| crystal | symmetry | system | method | remark | result | lab value |
|---|---|---|---|---|---|---|
| KCaCl$_{3}$ | Cmcm, #63 | substitutional sodium on the calcium site (NaCa), 1 in 6 | HSE06 | doubtful: the step to a band edge, which was taken from another method's bands, may not hold here | calculated widest gap near the Fermi level 6.141 eV | - |
| Cu2HgSiS4 | Pmn21 | Sb substituting for Cu, 1 in 8 | HISS | - | calculated widest gap near the Fermi level 1.771 eV; calculated gap between filled and empty levels 1.771 eV | - |
| BaSr3O4 | Cmmm | Pb substituting for Ba, 1 in 4 | BEEF-vdW | - | calculated widest gap near the Fermi level 2.843 eV; calculated gap between filled and empty levels 2.843 eV | - |
| MgTiSiO$_{5}$ | P1, #1 | substitutional bismuth on the magnesium site (BiMg) (site 2 of 2), 1 in 4 | PBEsol | - | calculated widest gap near the Fermi level 2.985 eV; calculated gap between filled and empty levels 0.000 eV | - |
| zircon-type ScAsO4 | I41/amd | neutral H interstitial, 36-atom cell | HSE06 | - | calculated widest gap near the Fermi level 2.345 eV; calculated gap between filled and empty levels 2.098 eV; net spin moment of the cell 1 μB; largest spin moment on one atom 0.254 μB | - |
| SnGeO$_{4}$ | Pmmm, #47 | substitutional antimony on the tin site (SbSn) (site 2 of 2), 1 in 6 | r²SCAN | - | calculated widest gap near the Fermi level 1.238 eV; calculated gap between filled and empty levels 0.000 eV | - |
| Mg3Cd4S4Se3 | P1 | Bi substituting for S (next to 1 Cd and 3 Mg), 1 in 8 | HSE06 | - | calculated widest gap near the Fermi level 0.976 eV; calculated gap between filled and empty levels 0.976 eV; net spin moment of the cell 1 μB; largest spin moment on one atom 0.355 μB | - |
| chalcopyrite CuAlSe$_{2}$ | - | - | DD-RSH-CAM | - | calculated widest gap near the Fermi level 2.757 eV; calculated gap between filled and empty levels 2.757 eV | band gap = 2.7 eV |
| Mg$_{2}$ZnWO$_{6}$ | R3, #146 | substitutional gallium on the magnesium site (GaMg) (site 2 of 2), 1 in 8 | LDA | - | calculated widest gap near the Fermi level 2.810 eV; calculated gap between filled and empty levels 0.000 eV | - |
| Pt3TeS4Se | - | sheet | HSE06 | - | calculated widest gap near the Fermi level 2.243 eV; calculated gap between filled and empty levels 2.243 eV | - |
| Cs$_{2}$Rb$_{2}$OBr$_{2}$ | I4/mmm, #139 | - | HSE06 | - | calculated widest gap near the Fermi level 2.087 eV; calculated gap between filled and empty levels 2.087 eV | - |
| CdHgS$_{2}$ | R3m, #160 | - | HSE06 | - | calculated widest gap near the Fermi level 1.215 eV; calculated gap between filled and empty levels 1.215 eV | - |
| diamond-cubic Ge | Fd-3m | Be substituting for Ge, 1 in 32 | HSE06 | - | calculated widest gap near the Fermi level 0.600 eV; calculated gap between filled and empty levels 0.000 eV | - |
| CaSeO$_{3}$ | P2$_{1}$/c, #14 | substitutional hydrogen on the oxygen site (HO) (site 2 of 3), 1 in 24 | HSE06 | - | calculated widest gap near the Fermi level 2.067 eV; calculated gap between filled and empty levels 1.872 eV; net spin moment of the cell 1 μB; largest spin moment on one atom 0.227 μB | - |
| In2AlP3 | C2 | Ru substituting for In (site 2 of 3), 1 in 16 | HSE06 | doubtful | calculated widest gap near the Fermi level 0.681 eV | - |
| In2Ga2AsSb3 | Amm2 | - | r2SCAN50 | - | calculated widest gap near the Fermi level 1.645 eV; calculated gap between filled and empty levels 1.645 eV | - |